First-principles data

Q: What does DFT-HSE06 give for MgCoMn3O8 in C2/m (remark: In HSE06's run a moment on Co fell from 1.80 to 0.03 μB. In many like cases that we examined, a state that kept its moment lay lower in HSE06, so this gap may be a higher state's, and far off)?
A: The sizes of the largest moments within atomic spheres (Mn) is 3.41 μB.